DFT results

the reaction SiH4* → SiH3* + H* on Si-terminated C54-TiSi2(111) precovered with 3.7 N(CH3)2 per nm² (1.36 nm² cell) was studied in optB88-vdW//rev-vdW-DF2 (remark: not checked against measurements; an adsorbed state may be short-lived; it may split as it lands), where its reaction energy at infinite separation of the adsorbed species equals -0.20 eV. Within ωB97M-V//ωB97X-D3(BJ), the gas-phase dissociation AlCl(NHtBu)⁺ (rearranged) → AlCl + NHtBu⁺ (rearranged) (remark: not checked against measurements) is found to have a dissociation energy D_0 of 0.53 eV. Within r²SCAN, L10 TiAl(111) with one adsorbed Cl atom per cell (111 Å² surface cell) (remark: not checked against measurements) is found to have a k∥-conserving fraction of electron reflection of 0.72 and an interband share of electron reflection of 0.04. gaseous Zr(NHMe)4⁻ (doublet, anion of: tetrakis(methylamido)zirconium) was studied in ωB97X-D3(BJ) (remark: more diffuse functions might bind the anion more; the ion is at best metastable), where its shortest central atom–ligand distance d(Zr–N) equals 2.101 angstrom, its longest center-to-ligand Zr–N distance equals 2.131 angstrom, its smallest N–Zr–N bond angle equals 95 deg and its largest N–Zr–N bond angle equals 156 deg. Within r²SCAN, a freestanding 1.82 nm thick membrane with (110) surface orientation, made of Si2W (No. 139) (8 atomic layers) (remark: not checked against measurements) is found to have an energy per atom relative to the bulk crystal at 0 K of 0.225 eV atom⁻¹ and an energy relative to bulk, normalised to the nominal surface area (T = 0 K) of 2.44 J/m². gaseous SeO2Cl (name: chlorodioxoselenium) was studied in ωB97M-V without VV10//ωB97X-D3(BJ) (remark: not checked against measurements), where its orientationally averaged static electronic polarizability equals 8.07 Å3. gas-phase silyl group transfer between WOCl4 and SiH4 producing WO(SiH3)Cl3 and HCl was studied in transition-state theory with Eckart tunneling on PW6B95-D3(BJ)//ωB97X-D3(BJ) (ωB97X-V for some structures) (remark: not checked against measurements), where its log10 of the bimolecular rate constant in cm³/(molecule·s) at 100 °C (high-pressure limit) equals -30.8, its log10 of the bimolecular rate constant in cm³/(molecule·s) at 200 °C (high-pressure limit) equals -27.0, its log10 of the bimolecular rate constant in cm³/(molecule·s) at 300 °C (high-pressure limit) equals -24.4 and its log10 of the bimolecular rate constant in cm³/(molecule·s) at 400 °C (high-pressure limit) equals -22.6. Within r²SCAN, an In atom (bonded to 5 O at 2.08 to 2.14 Å) in amorphous indium gallium oxide with an atomic In:Ga ratio of 1:2 (defect-free, quenched sample 2) (remark: such values missed their lab check, which had only other elements; a learned potential made the glass) is found to have a ¹¹⁵In C_Q of -149 MHz and an asymmetry η_Q of the quadrupole coupling tensor of 0.15. Substitutional Fe on the Ga site in GaInO4Zn (No. 10) (Ga and Zn ordered in rows, charge 0, spin 5/2, about Cs symmetry, nucleus: Ga with 5 O at 1.87 to 2.17 Å, 3.31 Å from the atom with the most spin, mean of 2 alike) was studied in HSE, where its ⁶⁹Ga nuclear quadrupole coupling eQV_zz/h equals 10.8 MHz, its asymmetry of the EFG tensor equals 0.20, its integrated spin magnetization in the atom's Voronoi volume equals 0.006 electrons, its site-projected net spin of s character (PAW sphere) equals 0.002 electrons, its spin-up minus spin-down p occupation in the atom's PAW sphere equals 0.003 electrons and its d-orbital spin population in the atom's PAW sphere equals 0.002 electrons. L12 Al3Sc was studied in RPBE (remark: not checked against measurements), where its specific Sharvin conductance, (001) plane equals 0.573 ×10¹⁵ S/m², its specific Sharvin conductance, (110) plane equals 0.564 ×10¹⁵ S/m², its specific Sharvin conductance, (111) plane equals 0.539 ×10¹⁵ S/m² and its average Sharvin conductance per unit area over all plane orientations equals 0.562 ×10¹⁵ S/m². Within HSE, primitive tetragonal B4Rh4Y (r2SCAN structure) is found to have a ρ₀λ product along a (constant mean free path approximation) of 12.8 ×10⁻¹⁶ Ω m², a product of bulk resistivity and electron mean free path for current along c, with constant mean free path of 17.2 ×10⁻¹⁶ Ω m² and a constant-mean-free-path ρλ (harmonic mean over the three principal axes) of 14.0 ×10⁻¹⁶ Ω m². L12 GeNi3 (No. 221) (r2SCAN structure) was studied in r2SCAN with spin–orbit coupling + Boltzmann transport with a constant mean free path (remark: not checked against measurements), where its transverse orbital magnetoresistance ratio averaged over three axes for field times mean free path of 100 T nm equals 0.74 %, its transverse orbital magnetoresistance ratio averaged over three axes for field times mean free path of 1000 T nm equals 33 %, its longitudinal orbital magnetoresistance Δρ/ρ at Bℓ = 100 T nm, averaged over three axes equals 0.12 % and its longitudinal orbital magnetoresistance Δρ/ρ at Bℓ = 1000 T nm, averaged over three axes equals 2.5 %. The reaction C6H5S* + H2 → PhSH + H* at a full inhibitor layer of benzenethiol (bound by PhSH + OH* → C6H5S* + H2O; 2.7 per nm²) on amorphous Al2O3 with 7.2×10¹⁴ OH/cm² (1.11 nm² cell) was studied in optB88-vdW//r2SCAN+rVV10 (remark: r2SCAN+rVV10 missed its lab check on layers' densities and losses; a higher saddle may lie on the way; one patch of a glass that a learned potential made; the reference surface relaxed to a lower form; the slab has a lower form), where its transition-state energy relative to the separated reactants equals 1.33 eV. Cd3In (No. 221) was studied in LAK (remark: not checked against measurements; the lattice has imaginary phonons at 295 K in one or more functionals), where its specific Sharvin conductance, (001) plane equals 0.899 ×10¹⁵ S/m², its specific Sharvin conductance, (110) plane equals 0.893 ×10¹⁵ S/m², its specific Sharvin conductance, (111) plane equals 0.875 ×10¹⁵ S/m² and its average Sharvin conductance per unit area over all plane orientations equals 0.889 ×10¹⁵ S/m². Within harmonic transition-state theory on optB88-vdW//rev-vdW-DF2, the reaction Ir(acac)3* → Ir(CH3C(O)CC(CH3)O)(acac)2* + H* on Ir(111) precovered with 1.2 acac per nm² (1.61 nm² cell, acac: acetylacetonate) (remark: the same calculation in rev-vdW-DF2 missed its lab check on clean surfaces' barriers; may be too fast, as any rise to the separated fragments isn't counted) is found to have a decadic logarithm of the forward rate coefficient in s⁻¹ at 200 °C of 10.9, a decadic logarithm of the forward rate coefficient in s⁻¹ at 300 °C of 11.4 and a decadic logarithm of the forward rate coefficient in s⁻¹ at 400 °C of 11.7. Within rev-vdW-DF2, HCHO adsorbed on bare Rh(111) (coverage 1.01 per nm², intact) is found to have a shortest bond from adsorbate C to surface Rh of 2.08 angstrom.